Calculated properties

[MACE-MPA-0 (machine-learned potential)] ZrHfAl4C5 in R3m, -0.8% biaxial strain in the (0001) plane: E_strain = 2.251 meV/atom, mean biaxial stress (tension positive) = -3.841 GPa
[rev-vdW-DF2] Pb4SnSSe4 in I4mm, +0.5% uniaxial strain along [100]: E_strain = 0.112 meV/atom, uniaxial stress (tension positive) = 0.242 GPa
[PET-OMat-S (machine-learned potential)] Al5WTi2 in Pmm2, +2% biaxial strain in the (001) plane: E_strain = 6.413 meV/atom, mean biaxial stress (tension positive) = 3.238 GPa
[PBEsol] Hf3Nb2O10 in I4/mmm, +1.2% biaxial strain in the (001) plane: E_strain = 5.433 meV/atom, mean biaxial stress (tension positive) = 7.179 GPa
[PBE] SnSb2Se2Te2, two-dimensional (2D) nanosheet, +1.6% uniaxial strain along a shortest lattice vector: E_strain = 1.151 meV/atom, uniaxial stress as force per unit width (positive for tension) = 1.192 N/m
[r2SCAN] zinc-blende ZnS, -2.4% uniaxial strain along [110], other dimensions held: E_strain = 5.565 meV/atom, uniaxial stress (tension positive) = -3.480 GPa
[PET-OMat-S (machine-learned potential)] CuCoNb in Imma, -0.8% biaxial strain in the (001) plane: E_strain = 1.451 meV/atom, mean biaxial stress (tension positive) = -2.202 GPa
[PET-OMAD-S+D3(BJ) (machine-learned potential)] Ag2TaNbO6 in R3, -1% biaxial strain in the (11-20) plane: E_strain = 1.757 meV/atom, mean biaxial stress (tension positive) = -2.527 GPa